Computed values

InGaZnO₄ (amorphous, low density, 5.24 g/cm³), O atom (bonded to 2 In and 1 Ga; 2.74 Å from the defect) at an O vacancy (charge 0; the missing O was bonded to 2 In and 1 Ga; nearest metals In at 1.7 Å, In at 1.8 Å, Ga at 2.2 Å, Ga at 2.9 Å and In at 3.4 Å) by r2SCAN meta-GGA (remark: not checked against measurements; a learned potential made the glass; with the core hole its sign may differ) → initial-state O 1s core-level binding energy shift relative to the O average in the defect-free film 0.16 eV, initial-state ΔBE(O 1s) vs. the same atom without the defect -0.30 eV